Simulation summary

HfO2 (Pca21), F on O's site next to Y on Hf's site, charge -1, spin 1/2, on the O site with 3 Hf at a mean 2.10 Å, about C1 symmetry, nucleus: Hf with 7 O at 2.06 to 2.25 Å, 3.15 Å from the atom with the most spin by HSE06 (remark: hardly checked against measurements for such a metal; this charge is never the stable one; the electron may be partly the host's own; the orbital term is left out, and may be large; the isotropic part lacks core polarization) → smallest-magnitude principal value of the ¹⁷⁷Hf hyperfine tensor -9.13 MHz, intermediate-magnitude principal value of the ¹⁷⁷Hf hyperfine tensor -13.6 MHz, hafnium-177 hyperfine interaction tensor eigenvalue farthest from zero 13.7 MHz
(101)-oriented α-cristobalite SiO2 with a single-silanol surface concentration of 4.9 × 10¹⁴ cm⁻², C atom (bonded to 3 H and C; one of 2 alike) of intact adsorbed InMe2(OiPr), adsorbed at a surface density of 0.61 × 10¹⁴ per cm² by PBEsol ΔSCF on r2SCAN+rVV10 geometries (remark: its lab check passed, but had no case like this; at best metastable, as a reacted form is lower) → C 1s core-level binding energy (CLBE, from the surface's pre-adsorption vacuum level, aligned to one measured peak) 290.11 eV